First-principles data

## BaMg6Cd2 (P4/mmm)
r2SCAN results
average Bader charge of Ba: 1.20 e
average Bader charge of Mg: 0.43 e
average Bader charge of Cd: -1.88 e